Task: estimate the HSE06 result for CuAgCdGeS3Se [P1].
Answer: highest zone-centre vibration of the computed cell 374.1 cm⁻¹ and energy of mixing from Ag2CdGeS3Se and Cu2CdGeS3Se in the Cm structure 3.575 meV/atom

Q: What does HSE06 give for Ga3AlSb4 [Amm2]?
A: The highest zone-centre vibration of the computed cell is 327.2 cm⁻¹.